{"compound": "Rb2CdF4", "space_group": "I4/mmm", "method": "SevenNet-0 (machine-learned potential)", "remark": "without LO-TO splitting", "highest Γ-point phonon frequency [cm-1]": 365}
{"compound": "LaOsSi3", "space_group": "I4mm", "system": "using the LaFeSi3 cell parameters", "method": "HSE06", "remark": "without LO-TO splitting", "highest Γ-point phonon frequency [cm-1]": 449}
{"compound": "Sr2RuZnO6", "space_group": "I4/m", "method": "MACE-MPA-0 (machine-learned potential)", "remark": "without LO-TO splitting", "highest Γ-point phonon frequency [cm-1]": 690}
{"compound": "Au4SnSiBi4", "space_group": "Pm", "system": "+1.5% biaxial strain in the (001) plane", "method": "PBEsol", "remark": "without LO-TO splitting", "highest Γ-point phonon frequency [cm-1]": 305}